DFT results

crystal	symmetry	theory	result
triclinic F6HHgK	P-1	DFT (r2SCAN)	hole effective mass at 4° from the c axis 2.0 mₑ; b-axis hole effective mass 9.5 mₑ
tetragonal Au2Ba4O8Sr	I4/mmm	DFT (r2SCAN)	hole effective mass in the ab plane 2.5 mₑ; hole effective mass along [001] 1.6 mₑ